First-principles data

compound & symmetry & case & functional & remark & E$_{form}$ [eV atom⁻¹] & experiment \\
\hline
CoCu & P-6m2 & - & PBE & - & 0.2 & - \\
D022 TiAl$_{3}$ & - & - & PBEsol & - & -0.4 & formation enthalpy -0.369 eV/atom \\
Ta$_{2}$CGe & R$\bar{3}$m, no. 166 & - & PBE & doubtful: it includes the strain energy of another functional's geometry & -0.4 & - \\
Mn2NiAuSb2 & R3m & - & PBE & - & -0.1 & - \\
KNaVF$_{6}$ & F$\bar{4}$3m, no. 216 & - & PBE & - & -2.9 & - \\
YAlN$_{2}$ & R$\bar{3}$m, no. 166 & - & PBEsol & - & -1.4 & - \\
TiSnS$_{4}$ & Imma, no. 74 & - & PBE & - & -0.8 & - \\
Na$_{2}$FBr & P4/mmm, no. 123 & - & LDA & - & -2.2 & - \\
Fe$_{2}$MnNi & R$\bar{3}$m, no. 166 & - & vdW-DF-cx & doubtful: it includes the strain energy of another functional's geometry & 0.0 & - \\
Na2MgCd & P63/mmc & - & RPBE & - & 0.0 & - \\
ordered TiNiGe$_{0.5}$Si$_{0.5}$ & Pmn2$_{1}$, no. 31 & - & revTPSS & doubtful: it includes the strain energy of another functional's geometry & -0.8 & - \\
Mn$_{2}$As & P4/nmm, no. 129 & spins ferromagnetic & r²SCAN & doubtful: it includes the strain energy of another functional's geometry & -0.2 & - \\